Simulation summary

tetragonal Si2Tc2Th (space group I4/mmm, tetragonal) / r2SCAN / atomic volume: 17.8 Å³ per atom
NaCuO (space group I4/mmm) / HSE06 / theoretical band gap: 2.66 eV
rhombohedral Cs4F12Ga2KLi (space group R-3m, rhombohedral) / r²SCAN+rVV10 / formation energy per atom: -3.14 eV atom⁻¹
BiTiO3Cl (space group C2/m) / HSE06 / atomic volume: 16.1 Å³ per atom
monoclinic F3HIn4O9Si2 (space group Pc, monoclinic) / r2SCAN / atomic volume: 11.8 Å³ per atom
tetragonal Be2GeNd2O7 (space group P-42_1m, tetragonal) / r2SCAN / atomic volume: 11.8 Å³ per atom
triclinic As23Cd12Rh (space group P1, triclinic) / r²SCAN+rVV10 / formation energy per atom: -0.09 eV atom⁻¹
orthorhombic Ca2HfO4 (space group Pbca, orthorhombic) / r2SCAN / atomic volume: 13.7 Å³ per atom
TiP-type zirconium monoarsenide (space group P6_3/mmc, hexagonal), (10-10) surface plane / RPBE / RPBE molecular adsorption energy of N2: -0.22 eV
monoclinic CuDy2Ge2O8 (space group Cm, monoclinic) / r2SCAN / formation energy per atom: -2.54 eV atom⁻¹
triclinic SiTe3Tl3 (space group P-1, triclinic), (110) surface plane / r²SCAN+rVV10 / VBM depth below vacuum: 4.57 eV
orthorhombic Co11SmTi (space group Imm2, orthorhombic) / r2SCAN / bulk elastic modulus: 169 GPa
orthorhombic aluminium antimonate (space group Pbcn, orthorhombic) / r2SCAN / magnetization M: 0.00 μ_B/atom
BeAlB (space group F-43m), (110) surface / r2SCAN / specific surface energy: 1.89 J m⁻²
TiO2 (space group Fd-3m) / r2SCAN / magnetization M: 0.00 μ_B/atom
PdRhO2 (space group R-3m) / r2SCAN / formation energy per atom: -0.74 eV atom⁻¹
stannite CdCu2SnTe4, (001) surface plane / band alignment (HSE06, as a correction to r²SCAN+rVV10) / height of the HSE06 conduction band edge above the water reduction level at pH 7: -0.26 eV / band-edge overpotential for oxygen evolution χ(O₂) at pH 7 (HSE06): -0.28 eV / lower of the HER and OER driving forces at pH 7 for the most stable facet (HSE06): -0.28 eV
orthorhombic CoScSn (space group Pnma, orthorhombic), double counting: fixed, kelvin: 600 / r²SCAN+DMFT at 600 K with a fixed double counting / relative DMFT spectral weight of the magnetic ions at the poorer gap edge (taken as 0 for no gap or a gap set by a wide band): 0.00 %
alpha-mercury(I) molybdate (space group C2/c, monoclinic) / r²SCAN, of the electrons alone, at long wavelengths / Δn: 0.608 / refraction index: 2.484
cubic H6LaNaOs (space group F-43m, cubic) / r²SCANh / theoretical band gap: 3.60 eV
monoclinic Ba8O22V7 (space group C2/m, monoclinic) / r²SCAN+U+rVV10 / shear modulus of elasticity: 47 GPa / E: 122 GPa
hexagonal Al2CoHf6 (space group P-62m, hexagonal) / r2SCAN / bulk elastic modulus: 124 GPa
orthorhombic S3TeW2 (space group Imm2, orthorhombic) / r²SCAN+rVV10 / magnetization M: 0.00 μ_B/atom
MgCoO2 (space group P21/m) / r²SCAN+U+rVV10 / atomic volume: 9.4 Å³ per atom
Tl24PbHg7Br40 (space group I-4m2) / HSEsol / magnetization M: 0.00 μ_B/atom
orthorhombic O3PdSr2 (space group Immm, orthorhombic) / r²SCAN+rVV10 / bulk elastic modulus: 114 GPa
monoclinic Cs2Te6Th3 (space group C2/m, monoclinic), (001) surface plane / PBEsol / work function φ: 1.03 eV
orthorhombic GaHf2NZr (space group Cmcm, orthorhombic) / r²SCAN+rVV10 / bulk elastic modulus: 169 GPa
triclinic GeO16Ti7 (space group P1, triclinic), (011) surface plane / r2SCAN / specific surface energy: 1.08 J m⁻²
hexagonal BaPd3Zn2 (space group P6/mmm, hexagonal), V_Ba⁰ / r2SCAN / ΔM_tot per vacancy: 0.00 Bohr magnetons
tetragonal Hf2N3Ti (space group I4/mmm, tetragonal) / OFR2 / atomic volume: 10.9 Å³ per atom
hexagonal AlGaTe2 (space group P-6m2, hexagonal) / r2SCAN / formation energy per atom: -0.46 eV atom⁻¹